First-principles data

According to DFT-PBEsol, Cu3AsSe3S in R3m has a lowest optical phonon at the zone centre (negative if imaginary) of 60.37 cm⁻¹.
According to BEEF-vdW, MnGaGe in P4/nmm, no. 129 (uniaxial strain ε = -0.8% along [100]) (remark: doubtful) has a volume of 15.4 Å³/atom.
At the DFT-PBEsol level, ordered Mg₀.₇₅Zn₀.₂₅O in P6̄m2, no. 187 (external pressure of 6 GPa) shows a lowest optical phonon at the zone centre (negative if imaginary) of 151.5 cm⁻¹, a mean lattice thermal conductivity at 300 K of 35.74 W/(m K), a lattice thermal conductivity across the c axis at 300 K of 31.35 W/(m K), a lattice thermal conductivity along the c axis at 300 K of 44.52 W/(m K) and a mean lattice thermal conductivity at 300 K with a single isotope of each element of 37.39 W/(m K).
At the DFT-HSE06 level, GaAlNP in P3m1 shows a volume of 15.2 Å³/atom.
At the DFT-PBEsol level, Sc₃Sb₂Se in P3̄m1, no. 164 (in the Y₃Sb₂Se lattice) shows a density of states within about 0.2 eV of the Fermi level of 0.461 states/eV per atom, a Drude plasma energy (mean over directions) of 3.083 eV, a Drude plasma energy (in the basal plane) of 3.292 eV, a Drude plasma energy (along c) of 2.617 eV, a resistivity times mean free path, ρλ (mean over directions) of 25.13 10⁻¹⁶ Ω m² and a resistivity times mean free path, ρλ (in the basal plane) of 22.22 10⁻¹⁶ Ω m².
According to DFT-HSE06, Sc3CuAl3Si2 in P-62m has a theoretical band gap of 0.00 eV.
According to HSE06+D3(BJ), PtTa2S4Se2 in C2/m has a theoretical band gap of 0.00 eV.
According to rev-vdW-DF2+SOC, Mn2CoPt in P4/mmm has a density of states within about 0.4 eV of the Fermi level of 1.356 states/eV per atom, a largest spin moment on one atom of 1.438 μB and a largest orbital moment on one atom, in size of 0.021 μB.
At the DFT-HSE06 level, ordered MgTe₀.₇₅Se₀.₂₅ in P4̄3m, no. 215 shows a theoretical band gap of 2.97 eV.
According to PET-MAD-S 1.6 (machine-learned potential), Zn₂Pb₂AsP₂Sb in C2, no. 5 has an energy of formation of -0.06 eV/atom.
At the PBEsol+SOC level, Mg4Mn4Si3Ge in I4mm (remark: not the ground state) shows a density of states within about 0.4 eV of the Fermi level of 0.567 states/eV per atom, a largest spin moment on one atom of 2.049 μB and a largest orbital moment on one atom, in size of 0.023 μB.
At the DFT-r2SCAN level, ScCuSe₂ in R3̄m, no. 166 shows a volume of 25.0 Å³/atom.
According to DFT-r2SCAN, Ba₂Cu₃AgO₄ in C2/m, no. 12 (uniaxial strain ε = +2% along [010]) has a lowest optical phonon at the zone centre (negative if imaginary) of 31.07 cm⁻¹, a mean electronic relative permittivity of 5.481 and a long-wavelength refractive index (mean over directions) of 2.341.
At the WC level, Hf₈Rh₂AgAu in I4/mmm, no. 139 shows a theoretical band gap of 0.00 eV.
According to r²SCAN+SOC, Zr₆PdIn in Pm3̄, no. 200 has a volume of 21.4 Å³/atom.
According to MS1, ordered YTe₀.₅Se₁.₅ in P4̄m2, no. 115 (remark: doubtful: it includes the strain energy of another functional's geometry) has an energy of formation of -1.55 eV/atom.
According to SCAN0, ordered Sr₀.₅Ca₀.₅O in R3̄m, no. 166 has a theoretical smallest direct gap of 6.222 eV.
According to TM, Li₂BeSnSe₄ in I4̄, no. 82 has a volume of 22.4 Å³/atom.
According to BEEF-vdW, strontium carbonate in R3m, no. 160 has an elastic Debye temperature of 383.1 K.
According to RPA@r²SCAN, Li₃HF₂ in P3̄m1, no. 164 has an energy of formation of -2.26 eV/atom.
At the DFT-r2SCAN level, InAlPSb in R3m shows a density of states within about 0.2 eV of the Fermi level of 0.025 states/eV per atom.
According to DFT-HSE06, niobium digermanide in I4/mmm, no. 139 (in the VGe₂ lattice) (remark: without LO-TO splitting) has a top optical phonon of 267 cm-1.
At the DFT-r2SCAN level, Li3SeF in Pm-3m shows an energy of formation of -2.10 eV/atom.
At the GW (G0W0 from r²SCAN) level, Sr2CaPbTe4 in P2/m (+0.5% uniaxial strain along [001]) shows a theoretical smallest direct gap of 3.099 eV.